At the HSE level, an O vacancy (charge +1; the missing O was bonded to 2 Ga and 1 Zn; nearest metals Ga at 1.7 Å, Ga at 1.8 Å, Zn at 3.3 Å, Ga at 3.9 Å and In at 3.9 Å) in amorphous InGaZnO4 of low density (5.24 g/cm³) (remark: not checked against measurements; a learned potential made the glass) shows an energy relative to the average of the two neighboring charge states (positive if this form is never stable) of 0.41 eV.
According to HSE06 + a hydrogenic model with r2SCAN's band mass, Ge_{Ga} in gallium(III) antimonide (remark: an unsure finite-size correction; spin-orbit coupling matters here, and is left out; this method missed its lab check) has an E(0/1+) - E_VBM of 0.88 eV and an E_CBM - E(0/1+) of 0.00 eV.
At the a mean-field microkinetic model on RPBE//rev-vdW-DF2 (worse than guessing on published processes) level, thermal ALD of Mo on Mo(110) from Mo((CH3)3CN)2Cl2, then H2 (doses: 10 Pa for 2 s then 100 Pa for 10 s, with 5 s purges) (remark: this model missed its lab check; the model has no sink for the precursor's carbon, so any that stays limits growth; no growth of Mo, with solid Mo2C favoured; that may be false, as this functional puts deposition too far uphill) shows a net Mo growth per cycle at 200 °C of 0.00 atoms/nm², a net Mo growth per cycle at 300 °C of 0.00 atoms/nm² and a net Mo growth per cycle at 400 °C of 0.00 atoms/nm².
At the RPBE//r2SCAN+rVV10 level, the reaction Ni(CH3CN)* + CH3CN(g) → Ni(CH3CN)2* at a top Ni atom (originally bonded to 5 Cl) on NiCl2(10-14) (1.44 nm² cell) (remark: not checked against measurements) shows a reaction energy of the ligand's uptake of 0.77 eV.
At the HSE level, an O vacancy with added 2 F near the interface of amorphous Al2O3 on β-Ga2O3(-201) (1.1 Å into the amorphous Al2O3 from interface 1) (remark: one site in one model; not checked against measurements) shows a binding energy (positive if bound) relative to 2 separate atoms of interstitial F 5.2 Å into the amorphous Al2O3 (Fermi level at the CBM of β-Ga2O3) of 3.56 eV.
At the r2SCAN-D4//rev-vdW-DF2 level, the sublimation 1/2 Zn2(C8H18NO)2(Et)2(s) → ZnC10H23NO(g) (C8H18NO has SMILES CC(CN(C)C)C(C)(C)[O-]) (crystalline molecular solid, P21/c symmetry, primitive-cell Z = 2) (remark: the same calculation in rev-vdW-DF2 missed its lab check on differences between like compounds) shows an energy of sublimation in the static-lattice approximation of 153.1 kJ/mol and a subl. enthalpy (298 K) of 149.2 kJ/mol.
According to HSE, Rh_{Si} in zinc blende SiGe (ordered phase of the alloy, minimum-energy defect configuration at each q) (remark: not checked against measurements) has a one third of the trace of the isotropic elastic dipole tensor, Tr(P)/3, in the +1 charge state with the Fermi energy at the valence-band edge (positive if the defect expands the lattice) of -0.6 eV.
According to HSE06-D3(BJ) on r2SCAN+rVV10 geometries, monolayer PtSe2 on monolayer SnS2 (parallel, AbC AbC → AbC BcA sliding) (sites labeled bottom to top, uppercase for anions and lowercase for cations, strained to the same lattice parameter) (remark: not checked against measurements) has a change in electrostatic potential difference across the slab (vacuum above minus vacuum below) of 78.2 mV and a switchable out-of-plane polarization P_2D (half the absolute change in dipole per area) of 0.346 pC/m.